DFT results

With r2SCAN ΔSCF on r2SCAN+rVV10 geometries, we obtain for a C atom (bonded to 2 H and 2 C) of intact adsorbed EtCOOH on fluorinated monoclinic HfO2(-111) surface (18.3 F/nm²) (adsorbed at a surface density of 0.76 × 10¹⁴ per cm²) (remark: not checked against measurements; the surface is metastable, as it has a lower form; a bond of the surface opens) a core-level C 1s binding-energy shift (relative to C bonded to 2 H and 2 C in gaseous EtCOOH) of 0.26 eV, an initial-state part of the C 1s shift (relative to C bonded to 2 H and 2 C in gaseous EtCOOH) of 1.24 eV and a final-state (screening) part of the C 1s shift (relative to C bonded to 2 H and 2 C in gaseous EtCOOH) of -0.98 eV.